CsKRhF6 (space group P3m1) / OFR2 (remark: doubtful: it includes the strain energy of another functional's geometry) / E_mix (ref. Cs₂RhF₆ and K₂RhF₆, both P-3m1) 18.59 meV/atom